Simulation summary

Compound, Case, Theory, Remark, Result
H-saturated Si(001)-(2×1) with in-plane strain εxx = εyy = −3.0%, "neutral Pb atom on Si's site, 2.22 nm² cell", r2SCAN+rVV10, this method missed its lab check, segregation energy from the ninth atomic layer to the top atomic layer (negative if favourable) -0.27 eV; segregation energy from the ninth atomic layer to the second atomic layer (negative if favourable) -0.28 eV; segregation energy from the ninth atomic layer to the third atomic layer (between the dimer rows) (negative if favourable) -0.27 eV; segregation energy from the ninth atomic layer to the third atomic layer (under a dimer row) (negative if favourable) -0.02 eV; segregation energy from the ninth atomic layer to the fourth atomic layer (between the dimer rows) (negative if favourable) -0.26 eV; segregation energy from the ninth atomic layer to the fourth atomic layer (under a dimer row) (negative if favourable) 0.18 eV
clean Si(001)-(2×1) surface, "neutral C atom on Si's site, 2.36 nm² cell", RPBE//r2SCAN+rVV10, r2SCAN+rVV10 missed its lab check, "E_seg, 9th → 1st (outermost) layer (negative if favorable) -0.74 eV; segregation energy from the ninth to the second atomic layer, negative if favourable -0.21 eV; third-layer segregation energy between the dimer rows, referenced to the ninth layer, negative if favourable 0.36 eV; E_seg, 9th → 3rd layer, under a dimer row (negative if favorable) -0.67 eV; E_seg, 9th → 4th layer, between dimer rows (negative if favorable) 0.26 eV; layer-9-to-layer-4 segregation energy, beneath-dimer-row position, negative values favour segregation -0.60 eV"
clean Si(001)-2×1, "neutral P atom on Si's site, 2.36 nm² cell", HSE06-D3(BJ)//r2SCAN+rVV10, r2SCAN+rVV10 missed its lab check; its electronic state is in doubt, "E_seg, 9th → 1st (outermost) layer (negative if favorable) -1.13 eV; segregation energy from the ninth to the second atomic layer, negative if favourable -0.39 eV; third-layer segregation energy between the dimer rows, referenced to the ninth layer, negative if favourable 0.01 eV; E_seg, 9th → 3rd layer, under a dimer row (negative if favorable) -0.52 eV; E_seg, 9th → 4th layer, between dimer rows (negative if favorable) -0.05 eV; layer-9-to-layer-4 segregation energy, beneath-dimer-row position, negative values favour segregation -0.56 eV"
"clean Si(001)-2×1, strained by −1.5% in its plane", "neutral Ge atom on Si's site, 2.29 nm² cell", HSE06-D3(BJ)//r2SCAN+rVV10, r2SCAN+rVV10 missed its lab check, "E_seg, 9th → 1st (outermost) layer (negative if favorable) -0.35 eV; segregation energy from the ninth to the second atomic layer, negative if favourable -0.02 eV; third-layer segregation energy between the dimer rows, referenced to the ninth layer, negative if favourable -0.04 eV; E_seg, 9th → 3rd layer, under a dimer row (negative if favorable) 0.04 eV; E_seg, 9th → 4th layer, between dimer rows (negative if favorable) -0.04 eV; layer-9-to-layer-4 segregation energy, beneath-dimer-row position, negative values favour segregation 0.03 eV"